DFT results

Formula  Symmetry  System  Method  Remark  Result
amorphous InGaZnO4 (cooled at 3 K/ps)  -  In atom (bonded to 5 O; to 6 O without the defect; 2.47 Å from the defect) at an O vacancy holding two H (charge +2; as one H on metal and a hydroxyl; the missing O was bonded to 2 In, 1 Ga and 1 Zn; nearest metals Ga at 1.9 Å, Zn at 2.1 Å, In at 2.3 Å, In at 2.5 Å and Zn at 3.3 Å)  LAK on r2SCAN geometries  such values missed their lab check, which had only other elements; a learned potential made the glass  quadrupole coupling C_Q of ¹¹⁵In -255 MHz
polar orthorhombic (Pca21) ZrO2 with Gd on 3.12% of the cation sites, Ga on 3.12% of the cation sites and compensating vacancies on 1.56% of the O sites  -  stress-free, one quasi-random Zr30GdGaO63 cell, uniform polarization reversal with the polar and spacer layers swapping roles  r2SCAN+rVV10  4f levels left out  volume per cation site (at the transition state) 34.10 Å³; calculated band gap (at the transition state) 4.16 eV
reaction Ru(cymene)(tmm)(g) + 4 CH3CH(CH3)OH(g) → Ru(s) + 4 CH3C(CH3)O(g) + 7 C2H4(g)  -  cymene: p-cymene, tmm: trimethylenemethane  RPBE//rev-vdW-DF2  this method missed its lab check, putting depositions too far uphill  electronic reaction energy 2.95 eV; reaction free energy with each gas at 1 bar (200 °C) -2.87 eV; reaction free energy with each gas at 1 bar (300 °C) -3.93 eV; reaction free energy with each gas at 1 bar (400 °C) -4.99 eV
the aqueous equilibrium [Fe(C2H7NO)(H2O)5]³⁺ ⇌ [Fe(C2H6NO)(H2O)4]²⁺ + H2O + H⁺  -  ligand, in any protonation state: ethanolamine  ωB97M-V/SMD//B3LYP-D4 with 12 explicit outer waters  this method missed its lab check; the method's mean absolute error on like measurements is 1.6 log units  pKa at 25 °C 2.1; standard Gibbs energy of reaction at 25 °C 12.2 kJ/mol
bare TiN (100) substrate  -  F atom (in C4F6; bonded to C, and to Ti of the surface; one of 2 alike) of reacted octafluorocyclobutane (split into C4F6 (on Ti) and 2 × F (on Ti)), adsorption density 0.86 nm⁻²  r2SCAN ΔSCF on r2SCAN+rVV10 geometries  not checked against measurements; other products may be lower  core-level F 1s binding-energy shift (relative to F bonded to C in gaseous C4F8, after adding the adsorbate-free surface's work function) -3.40 eV; initial-state part of the F 1s shift (relative to F bonded to C in gaseous C4F8, after adding the adsorbate-free surface's work function) -0.77 eV; final-state (screening) part of the F 1s shift (relative to F bonded to C in gaseous C4F8, after adding the adsorbate-free surface's work function) -2.63 eV
Zn-substituted θ-CuAl₂(001) (Al-terminated, one Al → Zn, site depth 4.7 Å)  -  -  r2SCAN+rVV10 on rescaled rev-vdW-DF2 geometries  the same calculation in rev-vdW-DF2 missed its lab check on pure metals  substitution energy (Zn taken from solid Zn, Al returned to solid Al) 0.29 eV
polar orthorhombic (Pca21) Hf0.5Zr0.5O2 with Fe on 18.8% of the cation sites and compensating vacancies on 4.69% of the O sites  -  stress-free, one quasi-random Hf13Zr13Fe6O61 cell  HSE06 on r2SCAN+rVV10 geometries  not checked against measurements  calculated band gap (counting any defect levels) 3.33 eV
hydroxylated monoclinic ZrO2(-111), with 4.5 bridging OH per nm²  -  reaction O-[C3H9Si]* + Zr(NMe2)4 → O-Zr(NMe2)3* + [C3H9Si]NMe2 (Zr(NMe2)4 = tetrakis(dimethylamido)zirconium) at a full inhibitor layer of (dimethylamino)trimethylsilane (bound by SiMe3(NMe2) + H* → SiC3H9* + C2H7N; 3.0 per nm²), 1.33 nm² cell, gas at 10 Pa  transition-state theory on r2SCAN+rVV10  not checked against measurements; a higher saddle may lie on the way; from a constrained structure, not a true saddle; with estimated vibrations  log10 of the net rate per site in s⁻¹, ignoring competing reactions (150 °C) -43.1; log10 of the net rate per site in s⁻¹, ignoring competing reactions (250 °C) -36.4; log10 of the net rate per site in s⁻¹, ignoring competing reactions (350 °C) -31.9
gas-phase ion-pair formation e⁻ + Co(CO)(NO)(SMe2) → Co(NO)(SMe2)⁻ + CO⁺ + e⁻  -  -  B2GP-PLYP-D3(BJ)//ωB97X-D3(BJ)  not checked against measurements  thermochemical threshold energy at 0 K 15.73 eV
Zn(N(CH3)2)(C2H5) adsorbed on W(110)  -  -  optB88-vdW//rev-vdW-DF2  the same calculation in rev-vdW-DF2 missed its lab check on binding energies; some starts fell apart, so it may be short-lived  harmonic free energy of adsorption at 10 Pa (200 °C) -1.42 eV; harmonic free energy of adsorption at 10 Pa (300 °C) -1.14 eV; harmonic free energy of adsorption at 10 Pa (400 °C) -0.86 eV
the gas-phase dissociative ionization e⁻ + WOCl4(OH2) → WCl4(OH2)⁺ + O + 2 e⁻  -  -  PBE0-D3(BJ)//ωB97X-D3(BJ)  not checked against measurements  thermochemical threshold energy at 0 K 13.48 eV
wurtzite Al0.75Sc0.25N with Ca on 8.33% of the cation sites and Ti on 8.33% of the cation sites  -  stress-free, one quasi-random Al28Sc12Ti4Ca4N48 cell  r2SCAN+rVV10  -  static permittivity perpendicular to c (at fixed strain) 10.20; static permittivity along c (at fixed strain) 14.17
the gas-phase dissociative electron attachment e⁻ + TiF2(NH3) → TiF(NH3)⁻ + F  -  -  CCSD(T)//ωB97X-D3(BJ)  not checked against measurements; spin-contaminated  thermochemical threshold energy at 0 K 6.21 eV
cubic RuSi (ruthenium monosilicide)  Pm3̄m  self-supporting film (orientation (100), thickness 1.02 nm), 7-layer slab, Si-terminated on both sides  r²SCAN  magnetic here, unlike the bulk, perhaps spuriously  relaxed interlayer spacing (layers 1 and 2 from the top) 1.480 Å; relaxed interlayer spacing (layers 2 and 3 from the top) 1.439 Å; relaxed interlayer spacing (layers 3 and 4 from the top) 1.477 Å
gas-phase reaction NHNH → NHN + H  -  -  r2SCAN-D4//PBE0-D3(BJ)  not checked against measurements  reaction enthalpy at 298 K 243.1 kJ/mol
SiGe (F-43m) with In on 1.56% of the Si sites (3.7×10²⁰ cm⁻³)  -  ordered alloy, periodic array of neutral dopants, at the undoped r2SCAN lattice, no spin-orbit coupling  LAK on r2SCAN geometries  the same calculation in HSE06 missed its lab check  optical effective mass of the holes 0.347 m_e; unscreened plasma energy 1.21 eV
wurtzite aluminium nitride  -  v_N-Hᵢ associate, charge +1, spin 1/2, about C1 symmetry, nucleus: Al with 1 H at 1.79 Å and 3 N at 1.84 to 1.85 Å, 3.43 Å from the atom with the most spin  DD-PBE0 on HSE06 geometries  this charge is never the stable one; the isotropic part lacks core polarization  isotropic ²⁷Al hyperfine coupling a 30.5 MHz; axial ²⁷Al hyperfine coupling b (A∥ = a + 2b) 4.09 MHz
Pd/Si(100)-p(2×2) (single adatom, clean surface with buckled dimers)  -  -  transition-state theory on rev-vdW-DF2 with r2SCAN+rVV10's prefactor  the same calculation in r2SCAN+rVV10 missed its lab check on barriers  rate per path of hopping in the easiest direction (25 °C) 61000 s⁻¹; rate per path of hopping in the easiest direction (100 °C) 1.9e+06 s⁻¹; rate per path of hopping in the easiest direction (250 °C) 9.8e+07 s⁻¹; rate per path of hopping in the easiest direction (400 °C) 8.6e+08 s⁻¹
H-terminated 4H-SiC(0001) (one H per surface Si)  -  Hf atom (in C6H18HfN3; bonded to 3 N, and to Si of the surface) of the adsorbed product of the step Si-H* + Hf(NMe2)4 → Si-Hf(NMe2)3* + HNMe2, adsorption density 1.02 nm⁻²  PBEsol ΔSCF on r2SCAN+rVV10 geometries  not checked against measurements; the product may have lower forms; less sure for a transition metal in a compound  core-level Hf 4f7/2 binding-energy shift (relative to Hf bonded to 4 N in gaseous Hf(NMe2)4) 0.44 eV
gaseous RuI(CO)3  -  name: tricarbonyliodoruthenium  binary-encounter-Bethe (BEB) theory on Hartree-Fock orbitals with an ωB97M-V threshold  not checked against measurements; Hartree-Fock's electronic state may differ from DFT's  electron-impact ionization rate coefficient (Maxwellian electrons, kT = 2 eV) 1e-15 m³/s; electron-impact ionization rate coefficient (Maxwellian electrons, kT = 3 eV) 6.2e-15 m³/s; electron-impact ionization rate coefficient (Maxwellian electrons, kT = 5 eV) 3.1e-14 m³/s; electron-impact ionization rate coefficient (Maxwellian electrons, kT = 10 eV) 1.4e-13 m³/s
the gas-phase dissociative electron attachment e⁻ + RhF(CO)3 → Rh(CO)3 + F⁻  -  -  r2SCAN-D4//ωB97X-D3(BJ)  not checked against measurements  thermochemical threshold energy at 0 K 1.03 eV
α-Al2O3  R-3c  Ru on Al's site, net spin 2 μB at charge -3 and 1 μB at charge -4, in a metastable form at charge -3  HSE  one charge is never the lowest (negative U); an unsure charge correction; one vibration describes it poorly; such barriers missed their lab check, and real ones can be far lower  classical capture barrier from the configuration-coordinate curves (electron capture at charge -3) 1.64 eV
β-Ga₂O₃ (space group C2/m) doped with 3.2×10²¹ cm⁻³ Cl (5.56% substitution on the O sublattice)  -  periodic array of neutral dopants, site beside 3 Ga (1 of them tetrahedral), at the undoped r2SCAN lattice, no spin-orbit coupling  r²SCAN  not checked against measurements  shift of the valence band edge on doping (aligned at the host's cores) 0.006 eV; spectral weight kept by the valence band edge 88 %; share of the valence band edge on Cl 6.8 %; shift of the conduction band edge on doping (aligned at the host's cores) -0.018 eV; spectral weight kept by the conduction band edge 94 %; share of the conduction band edge on Cl 2.0 %
reaction cyclo[CCHCHCHCH]* → CHCHCHCHC* on Ni/Si-terminated NiSi(010) (axes b < a < c)  -  -  r2SCAN+rVV10//rev-vdW-DF2  the same calculation in rev-vdW-DF2 missed its lab check  activation barrier from the adsorbed reactant 1.45 eV